Calculated properties

Formula & Space group & Case & Functional & Electron effective mass [m_0] & experimental value \\
\hline
cubic perovskite PbSnO3 & - & [001] axis strained uniaxially by +2% & vdW-DF-C09 & 0.22 & - \\
orthorhombic AgLiTa2O6 & Cmmm & at 6 GPa & PBE & 0.41 & - \\
gamma-Ge3N4 & Fd-3m & - & PBE & 0.40 & - \\
GaAlN2 & P3m1 & +4.5% biaxial strain in the (0001) plane & GLLB-SC & 0.24 & - \\
alpha-Si3N4 & - & [0001] axis strained uniaxially by +1.2% & LDA & 0.71 & Si3N4 (amorphous): electron mass 0.5 m_e (film, approximate value) \\
monoclinic ordered Sn0.125Si0.875C & Cm & [001] axis strained uniaxially by -4.5% & PBE & 0.37 & - \\
tetragonal Ba2Hf2N3H3 & P-4m2 & - & LDA & 0.38 & - \\
monoclinic TiGeSiO6 & P2 & - & PBEsol & 2.84 & - \\